Simulation summary

r²SCAN gives a free-standing 0.4 nm thick (111) film of ZrN in Fm-3m (3 atomic layers, both faces Zr-terminated) (remark: not checked against measurements; magnetic here, unlike the bulk, perhaps spuriously) an excess energy over the bulk crystal (0 K, surplus atoms referred to Zr metal) of 0.682 eV/atom and an excess energy per nominal surface area (0 K, surplus atoms referred to Zr metal) of 1.80 J/m².
rev-vdW-DF2 with HSE06 band edges gives interstitial Ti in 4H-SiC in P63mc (with the pure elements as reservoirs) (remark: a lower state may be missing; not checked against measurements) a formation energy with Fermi level in mid gap of 5.88 eV and a most stable charge with Fermi level in mid gap of 2 e.
RPBE//r²SCAN+rVV10 predicts that the etch step *AlF3 + *O + HF(g) + HF(g) → *AlF3-F + *O-H + HF(g) (HF splitting its H-F bond over AlF3 and O, with a second HF as the proton's relay) on fluorinated α-Al2O3(0001), with 15.3 bridging F per nm² (1.37 nm² cell) (remark: not checked against measurements; a lower path may exist; a surface atom is also pulled from its site) has an activation barrier (from the adsorbed state) of 4.43 eV, a transition-state energy (relative to the separated reactants) of 4.33 eV and a reverse barrier (from the adsorbed products) of 4.05 eV.
PBE0-D3(BJ)//ωB97X-D3(BJ) predicts that the EI fragmentation of gaseous Mo(N2) to Mo⁺ (Mo(N2) + e⁻ → Mo⁺ + N2 + 2e⁻) (remark: not checked against measurements) has a thermochemical threshold energy at 0 K of 7.21 eV.
RPBE gives Ti migration by the vacancy mechanism in Au in Fm-3m (path: the lowest for long-range travel, on Au's site, paired with a vacancy of Au) (remark: the same calculation in PBEsol missed its lab check) a migration volume (positive if pressure raises the barrier) of 4.2 Å³, a slope of the migration barrier with tensile biaxial strain in the (111) plane (minimum over orientations) of -19 meV/%, a slope of the migration barrier with tensile biaxial strain in the (111) plane (maximum over orientations) of -18 meV/%, a slope of the migration barrier with tensile strain under uniaxial stress along [100] (minimum over orientations) of -56 meV/% and a slope of the migration barrier with tensile strain under uniaxial stress along [100] (maximum over orientations) of 24 meV/%.
detailed balance with unit sticking on r²SCAN+rVV10//rev-vdW-DF2 gives AlCpI2 adsorbed on Al-terminated γ-TiAl(110) (remark: the same calculation in rev-vdW-DF2 missed its lab check on binding energies; some starts fell apart, so it may be short-lived; the slab's lower magnetic state isn't used) a log10 of the desorption rate constant in s⁻¹ (200 °C) of -2.0, a log10 of the desorption rate constant in s⁻¹ (300 °C) of 1.3 and a log10 of the desorption rate constant in s⁻¹ (400 °C) of 3.7.
r²SCAN+rVV10 predicts that (Lu, Ta) co-doped monoclinic Hf0.5Zr0.5O2 (P21/c) with 6.25% Lu and 6.25% Ta on the cation sites (stress-free, one quasi-random Hf14Zr14Lu2Ta2O64 cell) (remark: not checked against measurements) has a mean optical permittivity of 4.76.
r²SCAN predicts that the Re_Cu defect in fcc Cu (remark: the same calculation in PBEsol missed its lab check) has an isotropic principal value of the elastic dipole (positive if it expands the crystal) of 4.6 eV.